Calculated properties

Formula & System & Functional & Remark & ⁶⁷Zn isotropic hf coupling [MHz] & Principal ⁶⁷Zn HFCC (smallest in magnitude) [MHz] & ⁶⁷Zn hyperfine tensor eigenvalue of second-largest magnitude [MHz] & Principal value of A(⁶⁷Zn) with the largest magnitude [MHz] \\
\hline
amorphous phase of InGaZnO$_4$ (270 K/ps quench) & Zn atom (neighbours O at 2.01, 2.06, 2.07, 2.10 and 2.46 Å; nearest metal In at 3.05 Å; 1.76 Å from the defect) at an O vacancy (charge +1; the missing O was bonded to 2 In and 2 Zn; nearest metals Zn at 1.8 Å, In at 2.0 Å, Zn at 2.1 Å, In at 2.4 Å and Ga at 3.4 Å) & HSE06 on r2SCAN geometries & not checked against measurements; a learned potential made the glass; it may ionize in a larger cell; the isotropic part lacks core polarization; this form is never the stable one in HSE06 & 70.2 & 65.7 & 68.6 & 76.2 \\
amorphous oxide with a metal composition of In:Ga:Zn = 1:3:6 & Zn atom (neighbours O at 1.97, 2.03, 2.07, 2.13 and 2.14 Å; nearest metal Ga at 2.79 Å; 3.32 Å from the defect) at interstitial H (charge 0; as H on metal; nearest metals Zn at 1.8 Å, Zn at 2.4 Å, Ga at 2.7 Å, Ga at 2.8 Å and In at 3.3 Å) & DFT (r2SCAN) & a learned potential made the glass; the structure isn't a minimum in HSE06; the isotropic part lacks core polarization; this form is never the stable one in HSE06 & -3.3 & -3.0 & -3.2 & -3.5 \\
amorphous oxide with a metal composition of In:Ga:Zn = 5:1:6 & Zn atom (neighbours O at 1.98, 2.03, 2.08, 2.15 and 2.49 Å; nearest metal Zn at 2.91 Å; 3.92 Å from the defect) at an O vacancy (charge +1; the missing O was bonded to 1 In, 1 Ga and 2 Zn; nearest metals Ga at 1.6 Å, In at 2.1 Å, Zn at 2.2 Å, Zn at 2.9 Å and Zn at 2.9 Å) & DFT (r2SCAN) & not checked against measurements; a learned potential made the glass; it may ionize in a larger cell; the isotropic part lacks core polarization; this form is never the stable one in HSE06 & 16.0 & 14.7 & 15.4 & 17.8 \\
amorphous Ga-Zn-O with Ga:Zn = 1:1 & Zn atom (neighbours O at 1.94, 1.94, 1.98 and 2.15 Å; H at 1.87 Å; nearest metal Ga at 2.98 Å; 1.87 Å from the defect) at interstitial H (charge 0; as H on metal; nearest metals Zn at 1.8 Å, Zn at 1.9 Å, Zn at 3.0 Å, Ga at 3.2 Å and Zn at 3.3 Å) & DFT (r2SCAN) & a learned potential made the glass; the structure isn't a minimum in HSE06; the isotropic part lacks core polarization; this form is never the stable one in HSE06 & -45.4 & -31.5 & -44.4 & -60.2 \\
amorphous oxide with a metal composition of In:Ga:Zn = 1:3:2 & Zn atom (neighbours O at 1.91, 1.93, 1.93 and 2.04 Å; nearest metal Zn at 2.90 Å; 3.13 Å from the defect) at interstitial H (charge 0; as H on metal; nearest metals Zn at 1.8 Å, Ga at 1.9 Å, Ga at 2.8 Å, Ga at 2.8 Å and Zn at 3.1 Å) & HSE06 on r2SCAN geometries & a learned potential made the glass; the isotropic part lacks core polarization; this form is never the stable one in HSE06 & -11.0 & -9.2 & -10.2 & -13.5 \\
amorphous oxide with a metal composition of In:Ga:Zn = 1:1:2 & Zn atom (neighbours O at 1.91, 1.93, 2.02 and 2.32 Å; nearest metal Zn at 3.11 Å; 4.58 Å from the defect) at an O vacancy (charge +1; the missing O was bonded to 2 Ga and 1 Zn; nearest metals Ga at 1.6 Å, Ga at 2.0 Å, Zn at 2.3 Å, Zn at 3.5 Å and Ga at 3.6 Å) & LAK on r2SCAN geometries & not checked against measurements; a learned potential made the glass; the isotropic part lacks core polarization; this form is never the stable one in HSE06 & 7.8 & 6.8 & 7.3 & 9.2 \\
amorphous Ga-Zn-O with Ga:Zn = 1:5 & Zn atom (neighbours O at 1.94, 1.96, 2.00 and 2.09 Å; nearest metal Ga at 2.86 Å; 4.67 Å from the defect) at an O vacancy holding one H (charge 0; as H on metal; the missing O was bonded to 1 Ga and 3 Zn; nearest metals Ga at 1.7 Å, Zn at 2.1 Å, Zn at 2.1 Å, Zn at 2.5 Å and Ga at 3.2 Å) & DFT (r2SCAN) & not checked against measurements; a learned potential made the glass; the isotropic part lacks core polarization; this form is never the stable one in HSE06 & 5.5 & 4.9 & 5.1 & 6.4 \\
amorphous Ga-Zn-O with Ga:Zn = 1:2 & Zn atom (neighbours O at 1.95, 2.10 and 2.16 Å; nearest metal Ga at 2.85 Å; 3.02 Å from the defect) with the most spin in its sphere at an O vacancy holding one H (charge 0; as H on metal; the missing O was bonded to 1 Ga and 3 Zn; nearest metals Ga at 1.8 Å, Zn at 2.1 Å, Zn at 2.2 Å, Zn at 3.0 Å and Ga at 3.3 Å) & HSE06 on r2SCAN geometries & not checked against measurements; a learned potential made the glass; the isotropic part lacks core polarization; this form is never the stable one in HSE06 & 688 & 676 & 677 & 710 \\